With r²SCAN + T-matrix and Boltzmann transport, we obtain for magnesium vacancies in B1 magnesium monoxide (q = -2, defect density 1×10²⁰ cm⁻³, without phonon-carrier scattering) (remark: this method missed its lab check on dopants that give free carriers; the defect's scattering is probably a little low; the change in the bonds probably reaches beyond the atoms calculated; a lower structure may have been missed; this charge state may not be the stable one) an average rate of phonon scattering by defects at 2 THz of 0.38 ns⁻¹, an average rate of phonon scattering by defects at 3 THz of 1.9 ns⁻¹, an average rate of phonon scattering by defects at 4 THz of 6.6 ns⁻¹, an average rate of phonon scattering by defects at 6 THz of 53 ns⁻¹, an average rate of phonon scattering by defects at 8 THz of 140 ns⁻¹ and an average rate of phonon scattering by defects at 12 THz of 190 ns⁻¹.
Calculations on tetrakis(dimethylamido)hafnium adsorbed on a full inhibitor layer of (dimethylamino)trimethylsilane (bound by SiMe3(NMe2) + H* → SiC3H9* + C2H7N; 2.7 per nm²), less one molecule per cell, on amorphous WO3 with 4.1 OH per nm² (a model of tungsten's native oxide) (1.46 nm² cell) with r²SCAN+rVV10 (remark: one patch of a glass that a learned potential made) yield a d$_{min}$(H_molecule–W_surface) of 3.20 Å, a z(Hf, precursor) − z(top heavy atom, undisturbed layer) of 1.6 Å and a net Bader charge of the adsorbed molecule of 0.06 e.
With a collision-limit estimate on ωB97M(2)//PBE0-D3(BJ), we obtain for the gas-phase reaction SiH3(NEt2) → SiH3 + NEt2 (remark: not checked against measurements) an upper bound on log10(k∞/s⁻¹) at 200 °C of -22.6, an upper bound on log10(k∞/s⁻¹) at 300 °C of -15.4 and an upper bound on log10(k∞/s⁻¹) at 400 °C of -10.4.
With ωB97M-V/SMD//B3LYP-D4, we obtain for the aqueous cleavage of the Al-O bond of Al(OH)F(H2O)-OAl(OH)2(H2O) (a cluster model of Al2O3) by HF (3 further explicit waters, etchant at 1 mol/L, a path on which the metal first binds the new group) (remark: this method missed its lab check; the metal has fewer neighbors than in many solids, so may react far more easily than its film; the metal may hold too few waters; ωB97M-V's barriers on metals are below measured ones; forms with a further bridge, which can be much lower, were left out) a Gibbs free energy of activation ΔG‡ at 25 °C for the greatest climb from the reactants or any previously reached minimum of 62.5 kJ/mol and a log10 of the per-bond transition state theory rate in s⁻¹ at 25 °C in 1 M etchant of 1.8.
With transition-state theory on r²SCAN+rVV10, we obtain for the reaction HfCl4 → HfCl4* (between the inhibitors) at a full inhibitor layer of (dimethylamino)trimethylsilane (bound by SiMe3(NMe2) → SiC5H14N* + ½ H2; 2.0 per nm²) on bare Co(0001) (1.47 nm² cell, gas at 10 Pa) (remark: not checked against measurements; from a constrained structure, not a true saddle; the inhibitors move aside, over an unknown barrier; the top may be a constrained point on the way into the layer; with estimated vibrations) a log10 of the first-order pre-exponential factor for reaction of the adsorbed species in s⁻¹ at 250 °C of 12.4 and a lg(k/s⁻¹) for the reaction starting from the adsorbed state, 250 °C of 11.3.
Calculations on an N atom (in C9H17N2Zr; bonded to 2 C and Zr; N-C 1.44 to 1.46 Å, N-Zr 2.05 Å) of reacted ZrCp(NMe2)3 (split into C9H17N2Zr (on O) and C2H6N (on Si)) on dried amorphous SiO2, with strained, exposed Si and 1.4 free OH per nm² (coverage 0.69 per nm²) with r²SCAN+rVV10 (remark: one small patch, and a learned potential made the glass; the surface is metastable, as it has a lower form; other products may be lower) yield a perpendicular height above the outermost heavy atom of the adsorbate-free substrate of 2.6 Å.
Calculations on Ti_6 on O-terminated TiN(111), O filling every site of the next N layer (most favorable adsorption geometry found, cluster unreacted with the surface) with RPBE (remark: the same calculation in r2SCAN+rVV10 missed its lab check; its magnetic state differs between methods; an idealized termination) yield an energy gain per atom on clustering of isolated adatoms (positive if clustering is favorable) of -0.93 eV, an E/atom above the bulk metal of 0.61 eV and an E$_b$/n relative to isolated gas-phase atoms (positive = bound) of 4.20 eV.
With ωB97M-V//ωB97X-D3(BJ), we obtain for the gas-phase dissociation SiMe3(NCO) → SiMe2(NCO) + CH3 (remark: not checked against measurements) a D_0 of 4.05 eV.